Simulation summary

MoW [Cmmm], (010) slab, 13.5 Å film by PW91 → calculated energy gap 0.00 eV
CoFeCaP2 [I-4m2], (100) slab, 3.8 Å film by LDA (remark: doubtful) → calculated energy gap 0.00 eV